compound; system; method; remark; E_t − E_v (+5/+4), a-In3GaZn2O8 [eV]
N_O point defect close to the interface of amorphous Al2O3 on amorphous In3GaZn2O8; at a depth of 0.1 Å in amorphous In3GaZn2O8 from interface 1; HISS; "one site in one model; includes a wider rearrangement of the stack; an unsure charge correction; its depth differs with its charge; the same calculation in HSE06 missed its lab check"; 1.48
V_O–S complex near the a-HfO2/a-In3GaZn2O8 interface; at a depth of 0.1 Å in amorphous HfO2 from interface 1; HSE06; "one site in one model; a metastable level; the glass itself may hold the carrier; the defect moves or rebonds away from this site; includes a wider rearrangement of the stack; its depth differs with its charge; this method missed its lab check"; 0.43